Calculated properties

[r²SCAN+rVV10] pristine TiN (100) facet, surface Ti atom (bonded to 5 N, and to O of the adsorbate; 0.1 Å above the adsorbate-free surface's top heavy atom) beside reacted SOCl2 (split into OS (on Ti) and 2 × Cl (on Ti)), surface coverage 0.86 nm⁻² (remark: other products may be lower): shortest Ti–N bond = 2.14 Å, distance from Ti to its farthest bonded N neighbor = 2.26 Å, interatomic distance of the Ti-O bond (substrate to adsorbate) = 1.86 Å
[DFT-r2SCAN] zinc-blende InP (F-43m), Ta on In's site, charge +2 (remark: such values missed their lab check, which had only other elements; one k-point can split like atoms by about 0.3 eV): initial-state E_B(defective) − E_B(pristine) for P 2p, averaged over 4 atoms 2.4 Å from the defect center = 0.63 eV, initial-state E_B(defective) − E_B(pristine) for In 3d, averaged over 12 atoms 4.2 Å from the defect center = 0.62 eV
[a mean-field microkinetic model on r²SCAN+rVV10//rev-vdW-DF2 (worse than guessing on published processes)] MoO2(acac)2/N2H4 thermal ALD process for Mo on Mo(111), doses: 10 Pa for 2 s then 100 Pa for 10 s, with 5 s purges, acac: acetylacetonate (remark: this model missed its lab check; the precursor already loosens a ligand as it lands; the model has no sink for the precursor's carbon, so any that stays limits growth; saturation is unsure, as dense layers rebuild the surface; no growth of Mo, with solid MoC favoured; that may be false, as this functional puts deposition too far uphill): net Mo GPC at 300 °C = 0.013 atoms/nm², net Mo GPC at 400 °C = 0.00 atoms/nm²
[optB88-vdW//rev-vdW-DF2] SiHOC(CH3)(CHC(CH3)(O))* → acac* + SiH* on Ru(10-11), acac: acetylacetonate (remark: the same calculation in rev-vdW-DF2 missed its lab check): reaction barrier measured from the adsorbed reactant = 0.51 eV
[DD-PBE0 on HSE06 geometries] hafnon (HfO4Si), Al at the Si position neighboring P at the Si position, charge +1, spin 1/2, about Cs symmetry, nucleus: P with 4 O at 1.54 Å, part of the defect, 5.23 Å from the atom with the most spin (remark: the isotropic part lacks core polarization): A_iso(³¹P) = -0.03 MHz, ³¹P anisotropic hyperfine coupling constant b (A∥ = a + 2b) = 0.21 MHz
[r²SCAN+rVV10 on rescaled rev-vdW-DF2 geometries] Zn substituting for one Ru atom at a depth of 4.2 Å in Al/Ru-terminated RuAl(110) (remark: the same calculation in rev-vdW-DF2 missed its lab check on pure metals; the slab may have a lower magnetic state): E_f(Zn_Ru) with respect to solid Zn and Ru = 0.47 eV
[HSE06 on r²SCAN+rVV10 geometries] tetragonal P42/nmc Hf0.5Zr0.5O2 co-doped with Y on 3.12% of cation sites and H on 1.56% of anion sites, zero external stress, random alloy modelled by one Zr16Hf15YO63H SQS (remark: the same calculation in r2SCAN+rVV10 missed its lab check): E − E_Pca2_1 = 49.8 meV per formula unit
[PW6B95-D3(BJ)//ωB97X-D3(BJ)] gas-phase insertion SiH(N(CH3)2)3 + SiCl2 → CH3N(CH3)Si(N(CH3)2)(SiHCl2)N(CH3)CH3 (remark: the same calculation in ωB97M-V missed its lab check on activation energies): enthalpy of activation at 298 K (singlet pathway, from separated reactants) = 18.6 kJ mol⁻¹
[r²SCAN on r²SCAN+rVV10 geometries] (0001) face of wurtzite-structure ZnO after hydroxylation, carrying 5.6 OH bridges per nm², surface O atom (bonded to H and Zn, and to Ga of the adsorbate; 0.6 Å above the adsorbate-free surface's top heavy atom) beside the adsorbed product of the step O-H* + GaCl3 → O-GaCl2* + HCl, surface coverage 0.92 nm⁻² (remark: the slab has an unscreened polarization field; the product may have lower forms): O Bader charge (ground state) = -1.29 e, Bader charge of O with the core hole (hole charge included) = -0.81 e
[LAK on r²SCAN geometries] amorphous oxide with a metal composition of In:Ga:Zn = 2:3:1, O atom (bonded to 2 In and 1 Ga; 3.42 Å from the defect) at interstitial H (charge -1; as a hydroxyl; nearest metals Ga at 2.4 Å, Ga at 2.8 Å, Zn at 2.8 Å, In at 2.9 Å and In at 3.1 Å) (remark: such values missed their lab check; a learned potential made the glass; it may ionize in a larger cell; metals trap two of the electrons, and in HSE06 such forms are almost never as stable as charge +1; includes a lasting rearrangement of the glass): C_Q (e²qQ/h) of ¹⁷O = 4.52 MHz
[r²SCAN+rVV10] sphalerite-type Al0.67Sc0.33N with Ca and Ti occupying 4.17% and 4.17% of the cation sublattice, respectively, zero external stress, random alloy modelled by one Al28Sc16Ti2Ca2N48 SQS: volume per cation site = 23.92 Å³
[rev-vdW-DF2//r²SCAN+rVV10] initially unpassivated, dimerized silicon (100) in the buckled p(2×2) structure, after adsorbing 0.8 sulfur atoms per nm², reaction 1/2 S2(g) → S(surface), surface unit cell of 1.18 nm² (remark: r2SCAN+rVV10 missed its lab check on metals): coverage-averaged reaction energy, 0 → this coverage = -2.35 eV